tetragonal AlNi₂RuC [P4/mmm] by PBEsol => E_f -0.23 eV/atom
rhombohedral AuYSTe [R3̄m] by r2SCAN+D3(BJ) => E_f -1.29 eV/atom